Simulation summary

When a surface Cu atom (bonded to 9 Cu, and to 2 C of the adsorbate; 0.2 Å above the adsorbate-free surface's top heavy atom) beside the adsorbed product of the step Et* → CH2=CH2* + H* (earlier: Et is adsorbed alone) on adsorbate-free Cu (111) facet (surface concentration Γ = 1.14 nm⁻²) is calculated with r2SCAN+rVV10 (remark: the product may have lower forms), the shortest bond length Cu-Cu is 2.54 Å, the longest bond length Cu-Cu is 2.63 Å, the shortest bond length Cu-C (to the adsorbate) is 2.19 Å and the longest bond length Cu-C (to the adsorbate) is 2.20 Å.